| Crystal | Symmetry | Functional | Formation energy per atom [eV per atom] | measured |
|---|---|---|---|---|
| copper iron sulfide Cu5FeS4 | P-42m | DFT (r2SCAN) | -0.30 | Cu5FeS4 (Pbca): formation enthalpy -90.9 kcal/mol (298 K) |